DFT results

According to PET-OMat-S (machine-learned potential), Ga4SbAs2P (space group P-42m) has a longitudinal acoustic velocity (polycrystalline average) of 4.673 km/s, a shear sound speed (polycrystalline) of 2.761 km/s and a Debye temperature from elastic constants of 313.4 K.
According to LDA (VWN), a nanosheet of tetragonal PdAs₂ (palladium diarsenide) (space group I4/mmm) (1 layer) (remark: doubtful) has a D(E) averaged from about 0.2 eV below to about 0.2 eV above E_F of 0.211 states/eV per atom.
At the DFT (PBEsol) level, a film, in (001) orientation, of Mg₂Zn (about 10 Å thick ({0001} on the underlying hexagonal axes), with In for the outermost Mg) (remark: doubtful) shows a D(E) averaged from about 0.2 eV below to about 0.2 eV above E_F of 0.413 states/eV per atom.
According to DFT (PBEsol), tetragonal V₂CN (110) (space group P4/mmm) (4.1 Å film) has a calculated band gap E_g of 0.00 eV.